Task: estimate the r2SCAN + SOC result for AlBa2Te4 (P21/m, No. 11) (remark: The undoped crystal's own electrons and holes change the coefficient by 10 μV/K or more up to 10²⁰ per cm³ at 300 K, up to 10²¹ at 600 K and up to 10²¹ at 900 K, and the second set's often at heavier doping and lower temperature too. Those values, of which some even have their sign reversed, hang on the overlap, and on giving electrons and holes the same relaxation time. r2SCAN can close a real gap. HSE06 gives these bands no gap).
Answer: undoped Seebeck coefficient along the second-best conducting direction at 900 K 17 μV K⁻¹ and intrinsic Seebeck coefficient along the least conductive principal axis at 600 K 16 μV K⁻¹

Q: What does HSE06 + SOC give for MoCu2Te4 (I-42m, No. 121)?
A: The intrinsic Seebeck coefficient along the a axis at 600 K is 311 μV K⁻¹, the intrinsic Seebeck coefficient along the a axis at 900 K is 248 μV K⁻¹, the undoped c-axis Seebeck coefficient at 600 K is 123 μV K⁻¹ and the undoped c-axis Seebeck coefficient at 900 K is 3 μV K⁻¹.